DFT results

| Compound | System | Functional | Remark | WBI(Si–C_leaving) | IAO-derived charge of the silicon center [e] | q_IAO(leaving C) [e] |
|---|---|---|---|---|---|---|
| second transition state in the aqueous oxidation of the Si-C bond of Si(OSiH3)(OH)2-CH3 (a cluster model of a low-k organosilicate) by H2O2 | 3 further explicit waters, etchant at 1 mol/L, multistep oxidation; at this point: C-O forms, Si-C breaks and O-O breaks | ωB97M-V/SMD//B3LYP-D4 | probably too high, as this functional overestimates saddles with a long O-O bond | 0.55 | 1.82 | -0.80 |
| first transition state in the aqueous cleavage of the Si-C bond of Si(OH)3-CH2Si(OH)3 (a cluster model of SiC or SiCO) by acid hydrolysis with H3O⁺ | 3 further explicit waters, etchant at 1 mol/L, dissociative path; at this point: H transfer | ωB97M-V/SMD//B3LYP-D4 | - | 0.55 | 1.92 | -1.19 |